## AuPd3In2 in Amm2
r²SCAN+SOC results
density of states N(E) averaged over approximately E_F ± 0.2 eV: 0.303 states/eV per atom

## PdNi2InSb in P3m1, at 10 GPa
PBEsol results
density of states N(E) averaged over approximately E_F ± 0.2 eV: 0.485 states/eV per atom

## monoclinic Ba₂N₂Cl in C2/c
HSE06 results
remark: doubtful: a missing or small moment may come from starting with too little spin, or none
density of states N(E) averaged over approximately E_F ± 0.2 eV: 0.139 states/eV per atom

## cubic MnCo₂Sn in Fm3̄m, +3% biaxial strain in the (001) plane
MN15-L results
density of states N(E) averaged over approximately E_F ± 0.2 eV: 0.796 states/eV per atom
average Fermi velocity: 3.461 10⁵ m/s
near-E_F spin polarization: -53.72 %
largest local magnetic moment (spin contribution): 3.839 μ_B
lab value: unstrained MnCo2Sn (L2_1, Fm-3m): ordered moment = 3.6 μB (for Mn)

## tetragonal TaWGeSi₃ in P4mm, +1.6% biaxial strain in the (100) plane
PBEsol results
density of states N(E) averaged over approximately E_F ± 0.2 eV: 0.244 states/eV per atom
ΔE vs. the undeformed cell: 8.414 meV atom⁻¹
mean in-plane stress (negative in compression): 5.849 GPa

## TiV5 in P-3m1
r²SCAN+SOC results
density of states N(E) averaged over approximately E_F ± 0.2 eV: 1.670 states/eV per atom

## orthorhombic Ta₂WNb₃ in Amm2
vdW-DF3-opt2 results
density of states N(E) averaged over approximately E_F ± 0.2 eV: 1.202 states/eV per atom

## orthorhombic PdAu₅ in Cmmm, on the lattice of NiAu5
r²SCAN+rVV10 results
density of states N(E) averaged over approximately E_F ± 0.2 eV: 0.292 states/eV per atom

## rhombohedral HfNbC₂ in R3̄m, +3% biaxial strain in the (11-20) plane
PBEsol results
remark: doubtful: the average over energy may be far from the value at the Fermi level itself, and can even change the other way
density of states N(E) averaged over approximately E_F ± 0.2 eV: 0.334 states/eV per atom

## rhombohedral SrMgCu₂ in R3m
optB86b-vdW results
density of states N(E) averaged over approximately E_F ± 0.2 eV: 0.478 states/eV per atom
average Fermi velocity: 6.060 10⁵ m/s

## In4N3P in P3m1
PBEsol results
density of states N(E) averaged over approximately E_F ± 0.2 eV: 0.102 states/eV per atom

## hexagonal ScZrN in P6̄m2, +0.75% biaxial strain in the (11-20) plane
r²SCAN+SOC results
density of states N(E) averaged over approximately E_F ± 0.2 eV: 0.337 states/eV per atom
ΔE vs. the undeformed cell: 1.508 meV atom⁻¹
mean in-plane stress (negative in compression): 2.005 GPa

## Pd8TeS in P-4
LDA results
density of states N(E) averaged over approximately E_F ± 0.2 eV: 0.489 states/eV per atom

## tetragonal Ni₂GaSi in P4/mmm
SCAN+rVV10 results
density of states N(E) averaged over approximately E_F ± 0.2 eV: 0.236 states/eV per atom
average Fermi velocity: 8.108 10⁵ m/s

## monoclinic PtAg₄Sn in C2/m
PBEsol+SOC results
remark: doubtful
density of states N(E) averaged over approximately E_F ± 0.2 eV: 0.312 states/eV per atom

## PtAg3 in Pm-3m, -1% uniaxial strain along [001]
PBEsol results
density of states N(E) averaged over approximately E_F ± 0.2 eV: 0.342 states/eV per atom
average Fermi velocity: 8.387 10⁵ m/s
ΔE vs. the undeformed cell: 0.358 meV atom⁻¹
longitudinal stress in uniaxial tension (+) or compression (−): -0.703 GPa

## hexagonal CoZn₂Al₆ in P6̄2m
BEEF-vdW results
density of states N(E) averaged over approximately E_F ± 0.2 eV: 0.413 states/eV per atom

## hexagonal CuSnBi in P6₃mc, at 1 GPa
r²SCAN results
density of states N(E) averaged over approximately E_F ± 0.2 eV: 0.384 states/eV per atom

## hexagonal Ta₄Ti₃ in P6/mmm
MS1 results
density of states N(E) averaged over approximately E_F ± 0.2 eV: 1.551 states/eV per atom

## Ti3Pt2Al in P4/mmm
r²SCAN+SOC results
density of states N(E) averaged over approximately E_F ± 0.2 eV: 1.014 states/eV per atom

## hexagonal Mg₄IrPtSi₂ in P6̄m2
LDA results
density of states N(E) averaged over approximately E_F ± 0.2 eV: 0.163 states/eV per atom

## Ba4PtP in P2/m, -1% biaxial strain in the (010) plane
r²SCAN results
density of states N(E) averaged over approximately E_F ± 0.2 eV: 0.625 states/eV per atom

## tetragonal RhAu₂Zn₃ in P4/mmm
PBEsol results
density of states N(E) averaged over approximately E_F ± 0.2 eV: 0.256 states/eV per atom
direction-averaged ω_p: 6.591 eV
ω_p (basal plane): 6.645 eV
c-axis Drude plasma frequency: 6.481 eV
ρ_0λ averaged over transport directions: 11.38 10⁻¹⁶ Ω m²
resistivity–mean free path product in the basal plane: 10.88 10⁻¹⁶ Ω m²

## MgPd2Sb in Fm-3m
r²SCAN results
density of states N(E) averaged over approximately E_F ± 0.2 eV: 0.299 states/eV per atom
average Fermi velocity: 8.622 10⁵ m/s